Computed values

When the (11-20) surface of InGa3N2Sb2 (space group R3m) (5.7 Å film) is calculated with hybrid DFT (HSE06) (remark: doubtful: it includes the strain energy of another functional's geometry), the surface formation energy is 0.2 J m-2.
When LaSe<sub>5</sub>Y<sub>4</sub>(11-20) (space group R-3m) (film thickness 6.1 Å) is calculated with r2SCAN+D3(BJ), the surface formation energy is 1.1 J m-2.
We ran vdW-DF-C09 on AuGa<sub>2</sub>IrLa(100) (space group P4/nmm) (film thickness 4.3 Å) (remark: doubtful: it includes the strain energy of another functional's geometry) and found that its surface formation energy is 1.4 J m-2.
We ran SOGGA on the (11-20) surface of RbNiInCl6 (space group P312) (6.3 Å film) (remark: doubtful: it includes the strain energy of another functional's geometry) and found that its surface formation energy is 0.2 J m-2.
When MgN<sub>2</sub>Ti(11-20) (space group R-3m) (film thickness 4.5 Å) is calculated with DFT (LDA) (remark: doubtful: it includes the strain energy of another functional's geometry), the surface formation energy is 3.2 J m-2.
When the (11-20) surface of HgZn2S2Se (space group R3m) (7.9 Å film) is calculated with DFT (r2SCAN), the surface formation energy is 0.2 J m-2.
We ran hybrid DFT (HSE06) on the (11-20) surface of Hf2ZrNbN4 (space group R-3m) (6.3 Å film) (remark: doubtful: it includes the strain energy of another functional's geometry) and found that its surface formation energy is 2.8 J m-2.
We ran EAM (force field) on Al<sub>5</sub>Cu(110) (space group Pmmm) (film thickness 11.2 Å) and found that its surface formation energy is 0.9 J m-2.
When Al<sub>2</sub>Ru<sub>3</sub>Ti(010) (space group Cmmm) (film thickness 6.3 Å) is calculated with DFT (r2SCAN), the surface formation energy is 2.3 J m-2.
When B<sub>2</sub>CRh<sub>2</sub>Y(100) (space group I4/mmm) (film thickness 3.7 Å) is calculated with SCAN+rVV10 (remark: doubtful: it includes the strain energy of another functional's geometry), the surface formation energy is 2.2 J m-2.
We ran r2SCAN+SOC on the (110) surface of Ag3Br2Cl2 (space group P-1) (9.2 Å film) (remark: doubtful: it includes the strain energy of another functional's geometry) and found that its surface formation energy is 0.2 J m-2.
When Co<sub>2</sub>La<sub>3</sub>N<sub>3</sub>Si<sub>2</sub>(100) (space group I4/mmm) (film thickness 3.8 Å) is calculated with DFT (PBEsol), the surface formation energy is 1.5 J m-2.
We ran hybrid DFT (HSE06) on CoNiRu<sub>2</sub>(11-20) (space group R-3m) (film thickness 5.2 Å) (remark: doubtful: it includes the strain energy of another functional's geometry) and found that its surface formation energy is 2.4 J m-2.
When the (11-20) surface of MgHg2ZnS4 (space group R3m) (4.0 Å film) is calculated with hybrid DFT (HSE06), the surface formation energy is 0.2 J m-2.
When the (110) surface of Ti2CoPd (space group P4/mmm) (5.9 Å film) is calculated with DFT (PBEsol), the surface formation energy is 2.0 J m-2.
When NSr(110) (space group C2/m) (film thickness 9.0 Å) is calculated with DFT (LDA) (remark: doubtful: it includes the strain energy of another functional's geometry), the surface formation energy is 0.9 J m-2.
When AlSi<sub>2</sub>Zr<sub>2</sub>(100) (space group Immm) (film thickness 7.7 Å) is calculated with DFT (LDA) (remark: doubtful: it includes the strain energy of another functional's geometry), the surface formation energy is 2.1 J m-2.
When AuPd<sub>6</sub>Sb<sub>2</sub>(010) (space group C2/m) (film thickness 4.1 Å) is calculated with DFT (r2SCAN), the surface formation energy is 1.1 J m-2.
We ran mBEEF on AgHgRbTe<sub>2</sub>(100) (space group C2/m) (film thickness 6.9 Å) (remark: doubtful: it includes the strain energy of another functional's geometry) and found that its surface formation energy is 0.1 J m-2.
When the (110) surface of ScHfIrCu (space group F-43m) (9.1 Å film) is calculated with vdW-DF-cx (remark: doubtful: it includes the strain energy of another functional's geometry), the surface formation energy is 2.0 J m-2.
When LaRh<sub>2</sub>Si<sub>2</sub>(100) (space group I4/mmm) (film thickness 8.2 Å) is calculated with PET-MAD-S 1.6 (machine-learned potential), the surface formation energy is 1.7 J m-2.
When BaPPd(100) (space group I4<sub>1</sub>md) (film thickness 4.4 Å) is calculated with WC (remark: doubtful: it includes the strain energy of another functional's geometry), the surface formation energy is 0.9 J m-2.
We ran DFT (r2SCAN) on the (101) surface of Au2In (space group I4/mcm) (13.6 Å film) and found that its surface formation energy is 0.8 J m-2.
When the (001) surface of Co2Cu2Al (space group I4/mmm) (14.2 Å film) is calculated with DFT (LDA), the surface formation energy is 2.1 J m-2.